Calculated properties

According to LAK on r2SCAN geometries, an O atom (bonded to 2 In and 3 Zn; to 2 In and 2 Zn without the defect; 3.75 Å from the defect) at interstitial H (charge +1; as a hydroxyl; nearest metals Zn at 2.4 Å, Zn at 2.5 Å, In at 2.6 Å, Ga at 2.9 Å and In at 3.0 Å) in amorphous InGaZnO4 (cooled at 3 K/ps) (remark: such values missed their lab check; a learned potential made the glass; includes a lasting rearrangement of the glass) has a ¹⁷O quadrupolar coupling constant C_Q of 2.29 MHz.